{"compound": "AgRhAl4Cu4 intermetallic", "space_group": "P4/m", "method": "LDA", "remark": "doubtful: the cell and its end members may not have kept one structure", "RhAl2Cu2–AgAl2Cu2 mixing energy (P4/m endmembers as reference) [meV per atom]": -92.83}